At the r2SCAN+rVV10 level, Li$_4$CdIn$_3$ [P$\bar{4}$m2] shows a V/N of 19 Å3/atom.
According to strained cells' stresses (r2SCAN+rVV10), Cu2ZnSiTe2Se2 [Fmm2] has a P-wave modulus (AMSET input) of 107 GPa.
According to DFT-HSE06, La$_2$C$_2$Te [C2/c] has a net magnetization of 0.0 μ_B/atom.
At the phonons alone in r2SCAN, at 300 K level, La4PtIn12 [Im-3m] shows a mean free path of conduction electrons at 300 K with the r2SCAN meta-GGA of 10.6 nm.